Computed values

According to DFT (r2SCAN), the (331) surface of TaW3 (space group Fm-3m) has a specific surface energy of 3.7 J/m².
At the r²SCAN+U, with HSE06's ε∞ level, CaCoGe2O6 (space group C2/c, monoclinic) shows an ε(0) of 9.
According to DFT (r2SCAN), Sc2N (space group I41/amd, tetragonal) has a mean atomic volume of 16 Å^3/atom.
At the r²SCAN+rVV10 level, Hf2Ni3 (space group I4/mmm, tetragonal) shows an E_f of -0.4 eV/atom.
At the Boltzmann equation in r²SCAN+rVV10 level, LiAlTe2 (space group I-42d) shows an off-diagonal share of the lattice thermal conductivity at 300 K from r2SCAN Boltzmann transport of 1.52 %, a ratio of maximum to minimum directional lattice thermal conductivity at 300 K from the Boltzmann transport equation with the r2SCAN functional of 1.34, a lowest principal lattice thermal conductivity at 300 K from the phonon Boltzmann equation with r2SCAN force constants of 5.63 W/(m K), an average relative linewidth ⟨Γ/ω⟩ at 300 K from the r2SCAN phonon Boltzmann equation of 1.02 %, an orientation-averaged phonon thermal conductivity at 300 K from r²SCAN Boltzmann transport calculations of 6.27 W/(m K) and a direction-averaged lattice thermal conductivity κ_L for 20 nm grains at 300 K from dispersion-corrected r2SCAN of 1.75 W/(m K).
According to DFT (r2SCAN), ZrNb3In2C2 (space group P3m1, trigonal) has a product λ⟨ω²⟩ of EPC constant and mean square phonon frequency in r2SCAN, with any SOC correction of 339 meV² and a logarithmic average phonon frequency ω_log of 22.9 meV.
According to r²SCAN, from the Fermi surface, Sc3HfN4 (space group Cmmm, orthorhombic) has an average plasma frequency of 5.16 eV.
According to DFT (r2SCAN), BiMg2O4 (space group Fd-3m, cubic) has a mean atomic volume of 12 Å^3/atom.
At the Boltzmann equation in the hybrid HSE06, with Sm's mass set to 30 level, pyrochlore Sm2Sn2O7 (temperature: 300, grain: 20, mass of: Sm, mass: 30.0) shows a κ_C/(κ_P + κ_C) at T = 300 K (phonon BTE, HSE06, mass substitution on one element) of 10.09 %, a four-phonon scattering fraction for heat-carrying phonons at 300 K (BTE, HSE06, one element's mass changed) of 5.7 %, a Λ_50% of κ_L accumulation (300 K, BTE, HSE06, one element's mass changed) of 57.1 nm, a κ_lat(300 K) along the a axis from the BTE with HSE06 force constants and mass substitution on one element of 6.06 W/(m K), a κ_L along b at 300 K (BTE, HSE06, one element's mass modified) of 6.06 W/(m K) and a HSE06 phonon thermal conductivity in the c direction at 300 K from the Boltzmann transport equation with the mass of one atomic species changed of 6.06 W/(m K).
At the DFT (r2SCAN) level, CoAl6Si2 (space group P-62m, hexagonal) shows an E_f of -0.1 eV/atom.
At the r²SCAN+U level, spinel MgRh2O4 (space group Fd-3m) shows a magnetic moment of 0.0 μB/atom.
According to DFT (r2SCAN), TiMoN2 (space group P-6m2, hexagonal) has an E_f of -1.1 eV/atom.